crystal	system	method	remark	result
otherwise clean 2×1 surface of fully strained Si$_{0.5}$Ge$_{0.5}$(001) on Si, in-plane strain −2.0%	reaction Cl* + H* → HCl(g) (recombinative desorption) at the two atoms of one dimer (Si-Cl and Si-H), cell cross-section 2.36 nm² parallel to the surface	HSE06-D3(BJ)//r²SCAN+rVV10	not checked against measurements; one random arrangement of the alloy	reaction energy (to the separated products) 2.75 eV
reaction of adsorbed WOCl$_{4}$ with adsorbed AlH$_{2}$ to form adsorbed WOCl$_{3}$ and AlH$_{2}$Cl on W(110)	-	optB88-vdW//rev-vdW-DF2	this method puts whole depositions too far uphill	reaction energy (each species adsorbed separately) -1.28 eV
Ta(CH$_{3}$)$_{2}$(NH$_{3}$)Cl$_{2}$* → Ta(CH$_{3}$)$_{2}$Cl$_{2}$* + NH$_{3}$* on the N-terminated ε-TaN(10-11) surface	-	optB88-vdW//rev-vdW-DF2	this method puts whole depositions too far uphill	reaction energy (each species adsorbed separately) -0.73 eV
TiN(100) (clean surface)	reaction Mo(PhEt)2 → C16H19Mo* + H* (by C-H scission, on the surface's metal atoms; Mo(PhEt)2 = bis(ethylbenzene)molybdenum), cell footprint 1.16 nm²	RPBE//r²SCAN+rVV10	not checked against measurements; a structure isn't fully relaxed	reaction energy (from the separated reactants to the adsorbed products) 2.41 eV